crystal  space group  case  functional  local magnetic moment on Fe [μB]
Pt  Fm-3m  solute Fe on the (111) surface, unreconstructed, with the B step (close-packed, with a triangular microfacet), on the vicinal (332) surface with terraces 12.8 Å wide, one Fe per 8.3 Å of step, with Fe attached to the step as an adatom  LDA on rescaled PBEsol geometries  3.2